DFT results

According to r2SCAN+U, Mn1 O4 Ti1 [#109] has a net magnetic moment of 0.00 μB/atom. At the r2SCAN meta-GGA level, As3 Cr3 K2 [#38] (no spin) shows a formation energy of -0.29 eV/atom. According to r2SCAN+rVV10, Na2SrBi2O5 [P1] has a volume of 15.7 Å³/atom. According to r2SCAN meta-GGA, Ag1 Al1 Be3 O5 [#160] has a computed band gap of 2.56 eV.